DFT results

[PET-OMAD-S (machine-learned potential)] CdAl4O7 (C2/c, monoclinic), +2.4% uniaxial strain parallel to [100]: energy relative to the unstrained cell = 2.420 meV/atom, uniaxial stress, positive in tension = 2.548 GPa
[PET-OMAD-S (machine-learned potential)] BaYAs (I4/mmm, tetragonal), biaxially strained by -1% in the (110) plane: energy relative to the unstrained cell = 2.647 meV/atom, mean in-plane stress, positive in tension = -1.528 GPa
[DFT-PBE] ordered Zr0.25Hf0.75S2, 2D form, constrained to the ZrPb3S8 lattice: ionization potential = 6.64 eV
[r2SCAN+rVV10] ordered In0.5Ga0.5Se (P3m1, trigonal), +1.5% uniaxial strain parallel to [11-20]: electron effective mass = 0.10 m_e
[LDA+U] PbFe2SnO6 (P4/mmm, tetragonal), at a pressure of 1.5 GPa: density of states within about 0.2 eV of the Fermi level = 0.279 states/eV per atom, spin polarisation near the Fermi level = 70.24 %, largest spin moment on one atom = 3.751 μB
[DFT-PBE] ZrSiC2 (P3m1, trigonal): formation energy = -0.07 eV/atom
[DFT (r2SCAN)] Pb2ZrTaO6 (P4/mmm, tetragonal), biaxially strained by -2.25% in the (001) plane: volume = 13.5 Å³/atom
[revTPSS] Cd5PbTe6 (C2/m, monoclinic) (remark: doubtful: it includes the strain energy of another functional's geometry): formation energy = -0.28 eV/atom